Calculated properties

| compound | space group | case | theory | total net spin on hafnium atoms [electrons] | total net spin on oxygen atoms [electrons] |
|---|---|---|---|---|---|
| monoclinic HfO2 | P21/c | interstitial O next to interstitial O, charge +1, spin 1/2, about C1 symmetry | HSE06 | -0.02 | 1.02 |